First-principles data

At the optB88-vdW level, Ra4TeSeF4 (Cmmm, no. 65) (remark: doubtful: it includes the strain energy of another functional's geometry) shows a ΔHf of -3.17 eV per atom.
At the HSE06 level, Ta2W2MoN5 (P3m1) shows a ΔHf of -0.55 eV per atom.
According to LDA, H2HgF4 (C2/m, no. 12) (remark: doubtful: it includes the strain energy of another functional's geometry) has a ΔHf of -1.73 eV per atom.
At the SevenNet-l3i5 (machine-learned potential) level, NbTiGe (I4/mmm, no. 139) shows a ΔHf of -0.59 eV per atom.
At the optB88-vdW level, Pd3Au (Pmm2) shows a ΔHf of -0.01 eV per atom.
According to r2SCAN, BaZrAs2O8 (C2/m) has a ΔHf of -2.43 eV per atom.
According to r2SCAN, Mg2AlNbO6 (Fm-3m, no. 225) has a ΔHf of -2.68 eV per atom.
At the HSE06 level, W3CuAl2 (P2/m, no. 10) (remark: doubtful: it includes the strain energy of another functional's geometry) shows a ΔHf of 0.19 eV per atom.
At the PBEsol level, TiTaSi4 (F222, no. 22) shows a ΔHf of -0.63 eV per atom.
At the r2SCAN+rVV10 level, TaSi3C4 (R3m, no. 160) (remark: doubtful: it includes the strain energy of another functional's geometry) shows a ΔHf of -0.15 eV per atom.
At the PBEsol+D3 level, LiCa2NTe (P4/mmm, no. 123) shows a ΔHf of -1.35 eV per atom.
According to r2SCAN, Ca3AlAsO3 (P63/mmc) has a ΔHf of -2.47 eV per atom.
At the r2SCAN+SOC level, Ba2GeSe4 (Ama2) (remark: doubtful: it includes the strain energy of another functional's geometry) shows a ΔHf of -1.57 eV per atom.
At the TM level, B5NAs4 (Imm2, no. 44) (remark: doubtful: it includes the strain energy of another functional's geometry) shows a ΔHf of 0.02 eV per atom.
According to MACE-MPA-0 (machine-learned potential), Ta2NbC3 (Immm, no. 71) has a ΔHf of -0.61 eV per atom.
According to rSCAN, Pb2Sb2O4BrCl (Amm2) (remark: doubtful: it includes the strain energy of another functional's geometry) has a ΔHf of -1.47 eV per atom.